DFT results

With PET-OMat-S (machine-learned potential), we obtain for RhNiAl2 in P4/mmm, no. 123 (remark: without LO-TO splitting) a highest-frequency Γ mode without LO–TO splitting of 386 cm⁻¹.

With CHGNet 0.3.0 (machine-learned potential), we obtain for SnSi3Ge4 in Amm2, no. 38 (-2% equibiaxial strain in (001)) (remark: without LO-TO splitting) a highest-frequency Γ mode without LO–TO splitting of 276 cm⁻¹.

With RPBE, we obtain for TaSiC2 in P-4m2, no. 115 (remark: without LO-TO splitting) a highest-frequency Γ mode without LO–TO splitting of 706 cm⁻¹.

With MACE-MPA-0 (machine-learned potential), we obtain for Bi2Ga2Al2S9 in Pbam (remark: without LO-TO splitting) a highest-frequency Γ mode without LO–TO splitting of 391 cm⁻¹.